DFT results

Task: estimate the SOGGA11 result for Zn2SnSe3S in #8.
Answer: hole effective mass m_h* harmonically averaged over directions 0.646 m_e, median optical transition energy 5.323 eV and enthalpy of mixing ΔH_mix from the P-42m end members Zn2SnSe4 and Zn2SnS4 4.837 meV per atom

Q: What does HSE12s give for a (110)-oriented surface of SrCaSi (strontium calcium silicide) in #216 (12.9 Å slab)?
A: The calculated direct gap E_g,dir is 0.732 eV.